{"formula": "wurtzite gallium(III) nitride", "case": "Li-Mn pair (LiGa–MnGa), charge -1, Cs symmetry, local vibrational mode: the 3rd highest of 7, mostly of atoms other than the defect's Li, in a phonon gap", "xc": "r²SCAN", "remark": "its lab check passed, but had no case like this", "harmonic frequency shift on replacing the defect's ⁷Li with ⁶Li [cm-1]": 1.9, "isotopic shift in harmonic frequency on replacing ¹⁴N with ¹⁵N at a site 2.02 Å from the defect's Li [cm-1]": -5.3}
{"formula": "ZB indium(III) phosphide", "case": "O interstitial defect (O_i), charge 0, C1 but nearly Cs symmetry, local vibrational mode: the 2nd highest of 5 found about its light atoms", "xc": "r²SCAN", "remark": "the defect has a further local mode, which wasn't calculated", "ν_harm(¹⁸O) − ν_harm(¹⁶O) for isotopic substitution of the defect O [cm-1]": -9.1}